According to band alignment in G0W0 (on r2SCAN's bands), the (100) facet of PbCaSr (Pnma) (remark: about 0.8 eV less on a face of like energy) has a CBO vs Si (G0W0, most stable face) of 2.61 eV.

According to band alignment in G0W0 (on r2SCAN's bands), the (100) surface of Dy3BiO3 (C2/m) (remark: about 0.6 eV less on a face of like energy; 4f levels left out) has a CBO vs Si (G0W0, most stable face) of 2.37 eV.